Simulation summary

[r²SCAN+rVV10] Mo(C6H6)2 adsorbed on bare θ-TaN(0001), ending in Ta, coverage 1.12 per nm², intact (remark: partly dissociated, with a bond stretched by over 18%; the surface is metastable, as it has a lower form): largest Mo-C bond length change, adsorbed minus free molecule = 2.413 Å, largest change in C-C bond length on adsorption = 0.102 Å, largest C-H bond length change, adsorbed minus free molecule = 0.065 Å